formula; symmetry; system; functional; E_f [eV]
Cd5ZnS5Se; #8; neutral V_Cd center (site 2 of 5), 36-atom cell, from the pure elements; PBEsol; 3.9